DFT results

Hf$_{0.5}$Zr$_{0.5}$O$_2$:Sb (Pca2₁, 18.8% cation-site substitution, 4.69% of O sites vacant for charge balance), cell relaxed to zero stress, single Hf$_{13}$Zr$_{13}$Sb$_6$O$_{61}$ SQS, all units switched together through Pbcm, oxygen penetrating the cation planes | GGA-PBEsol (remark: not checked against measurements) | switching barrier 163.3 meV per formula unit | energy of the reversed state relative to the start, with the dopants left in place 54.2 meV per formula unit | spontaneous polarization (half the charge switched along c) 72.6 μC/cm²
polar orthorhombic (space group No. 29) Hf$_{0.5}$Zr$_{0.5}$O$_2$ with Y on 6.25% of cation sites, compensating V_O on 1.56% and uncompensated V_O on 3.12% of O sites, cell relaxed to zero stress, single Hf$_{15}$Zr$_{15}$Y$_2$O$_{61}$ SQS, all units switched together via the tetragonal structure | r²SCAN (remark: not checked against measurements) | switching barrier 42.5 meV per formula unit | energy of the reversed state relative to the start, with the dopants left in place 20.7 meV per formula unit | spontaneous polarization (half the charge switched along c) 46.2 μC/cm²
wurtzite-structure ZnO containing 25 at.% sodium and 25 at.% gallium relative to total cations, fully relaxed, one Zn$_{24}$Na$_{12}$Ga$_{12}$O$_{48}$ SQS, lowest unconstrained polarization switching pathway found for 48 f.u. | HSE06 on r²SCAN+rVV10 geometries (remark: not checked against measurements) | switching barrier 29.2 meV per formula unit
polar orthorhombic (Pca21) Hf0.5Zr0.5O2 with N on 3.12% of the anion sites and compensating vacancies on 1.56% of the O sites, stress-free, one quasi-random Hf16Zr16O61N2 cell, uniform polarization reversal with oxygen crossing the cation planes, through Pbcm | HSE06 on r²SCAN+rVV10 geometries (remark: not checked against measurements) | switching barrier 192.0 meV per formula unit